Within r²SCAN, Na2HfCl2Br4 (C2/m) (with the lattice vectors of In2HfCl2Br4) is found to have an average distance from each atom to its closest neighbor of 2.652 angstrom and an average Na-site bond length (5 nearest neighbors) of 3.128 angstrom.

Within r2SCAN+SOC, SrCaAuZn (Amm2) is found to have a formation energy from the elements of -0.54 eV atom⁻¹.